formula, case, method, remark, result
α-cristobalite SiO2(101) surface with a single-silanol density of 4.9 nm⁻², "reaction O-Mn(EtCp)* + H2O → O-Mn(OH)* + EtCpH (co-reactant's ligand exchange; following O-H* + Mn(EtCp)2 → O-Mn(EtCp)* + EtCpH; the grafted Mn is bonded to one O and one OH of the surface), periodic surface cell, 1.63 nm²", ωB97M-V//r2SCAN+rVV10, r2SCAN+rVV10 missed its lab check on barriers, transition-state energy relative to the adsorbed state 0.92 eV; apparent barrier referenced to separated reactants 0.12 eV; reverse activation barrier measured from the adsorbed final state 0.74 eV; overall energy barrier including desorption (largest rise from any state to a later one) 1.00 eV
Ge(111) surface with each topmost Ge atom bonded to one H atom, "etch step (*Ge)3GeH + N2O(g) → (*Ge)2GeH-O-*Ge + N2(g) (N2O inserting O into the Ge-Ge back bond), supercell cross-section 1.25 nm²", r2SCAN+rVV10, this method missed its lab check on barriers; a lower path may exist, "intrinsic activation barrier (referenced to the adsorbed reactants) 2.15 eV; ΔE‡ measured from the separated reactants 2.01 eV; E(TS) − E(adsorbed products) 4.24 eV; overall energy barrier (largest increase from any state to a subsequent one, including desorption) 2.15 eV"